Calculated properties

| compound | system | theory | remark | quadrupole coupling C_Q of ¹⁷O [MHz] |
|---|---|---|---|---|
| amorphous-phase InGaZnO4 | O atom (bonded to 3 In; 2.80 Å from the defect) at an O vacancy holding one H (charge +1; as H on metal; the missing O was bonded to 2 In and 1 Ga; nearest metals Ga at 1.9 Å, In at 2.1 Å, In at 2.7 Å, In at 3.5 Å and In at 3.6 Å) | LAK on r2SCAN geometries | such values missed their lab check; a learned potential made the glass | 4.78 |